BaN2 (C2/c) by MS1 => density of states within about 0.2 eV of the Fermi energy 0.476 states/eV per atom
A15 IrV$_3$, (111) in-plane biaxial strain of +2.4% by GGA-PBEsol => density of states within about 0.2 eV of the Fermi energy 0.688 states/eV per atom, elastic strain energy 19.00 meV atom⁻¹, average in-plane stress (tensile positive) 9.304 GPa
Cu$_3$SbTe$_4$ (I$\bar{4}$2m) by HSE06 => density of states within about 0.2 eV of the Fermi energy 0.113 states/eV per atom
YCo2Ge2 (I4/mmm), +1.5% biaxial strain in the (001) plane by BEEF-vdW => density of states within about 0.2 eV of the Fermi energy 0.839 states/eV per atom, elastic strain energy 4.014 meV atom⁻¹, average in-plane stress (tensile positive) 2.587 GPa
PbGe2 (I41/amd) by vdW-DF-C09 => density of states within about 0.2 eV of the Fermi energy 0.175 states/eV per atom
AlSr$_3$O (Pm$\bar{3}$m), fixed Sr$_3$InO cell by r²SCAN => density of states within about 0.2 eV of the Fermi energy 0.879 states/eV per atom
TiIrRhSn (I-4m2) by GGA-PBEsol (remark: doubtful: the average over energy may be far from the value at the Fermi level itself, and can even change the other way) => density of states within about 0.2 eV of the Fermi energy 0.450 states/eV per atom, ⟨v$_F$⟩ 2.501 10⁵ m/s
CuSiAsSe (R3m) by PBEsol+D3 => density of states within about 0.2 eV of the Fermi energy 0.118 states/eV per atom
PdAuO2 (C2/m) by SG4 => density of states within about 0.2 eV of the Fermi energy 0.285 states/eV per atom
Pt3Cu (P4/mmm), on the lattice of Au3Cu by rev-vdW-DF2 => density of states within about 0.2 eV of the Fermi energy 1.724 states/eV per atom, ⟨v$_F$⟩ 2.635 10⁵ m/s
Rh$_4$TiMg$_3$ (P4/mmm) by r2SCAN+rVV10 => density of states within about 0.2 eV of the Fermi energy 0.362 states/eV per atom
Ag$_4$RuTi$_3$ (P4/mmm) by OFR2 => density of states within about 0.2 eV of the Fermi energy 0.762 states/eV per atom, spin polarisation of the electronic states near the Fermi level 1.67 %, maximum spin magnetic moment on a single atom 0.723 μ_B
Au$_2$Pd$_3$Ba (P6/mmm) by r²SCAN => density of states within about 0.2 eV of the Fermi energy 0.575 states/eV per atom, Drude plasma energy ħω_p averaged over directions 3.749 eV, free-carrier plasma energy in the ab plane 2.934 eV, c-axis Drude plasma frequency 4.996 eV, direction-averaged ρλ 21.68 10⁻¹⁶ Ω m², basal-plane ρλ 27.60 10⁻¹⁶ Ω m²
NbAs (P4/nmm), fixed HfAs cell by MS1 => density of states within about 0.2 eV of the Fermi energy 0.682 states/eV per atom, ⟨v$_F$⟩ 4.318 10⁵ m/s
In$_2$AgLa (R3m), fixed SrAgIn$_2$ cell by HSE06 => density of states within about 0.2 eV of the Fermi energy 0.622 states/eV per atom, ⟨v$_F$⟩ 4.141 10⁵ m/s
RhIrMo$_2$ (P4/mmm) by optB88-vdW => density of states within about 0.2 eV of the Fermi energy 0.566 states/eV per atom, ⟨v$_F$⟩ 6.609 10⁵ m/s
InOsOCl$_4$ (C2/m) by r²SCAN => density of states within about 0.2 eV of the Fermi energy 0.308 states/eV per atom
Ti$_2$S (P6$_3$/mmc), fixed Hf$_2$S cell by mBEEF => density of states within about 0.2 eV of the Fermi energy 0.898 states/eV per atom
Mg3TiPd4 (P4/mmm) by r²SCAN (remark: doubtful) => density of states within about 0.2 eV of the Fermi energy 0.520 states/eV per atom
Ni3Si (Pm-3m), +2.25% shear strain between [110] and [001] by optB86b-vdW => density of states within about 0.2 eV of the Fermi energy 0.566 states/eV per atom, ⟨v$_F$⟩ 1.481 10⁵ m/s, elastic strain energy 2.262 meV atom⁻¹, τ 3.034 GPa
Al$_2$ZnPtLa (I4mm), fixed SrPtZnAl$_2$ cell by WC => density of states within about 0.2 eV of the Fermi energy 0.614 states/eV per atom
Zr$_2$HfSe$_3$Te$_3$ (P3m1), at a pressure of 4.5 GPa by r2SCAN+D3(BJ) => density of states within about 0.2 eV of the Fermi energy 0.224 states/eV per atom
In$_6$ZrSc (P4/mmm) by HSE06 => density of states within about 0.2 eV of the Fermi energy 0.314 states/eV per atom
PdAl2 (P-62m) by HSE03 => density of states within about 0.2 eV of the Fermi energy 0.291 states/eV per atom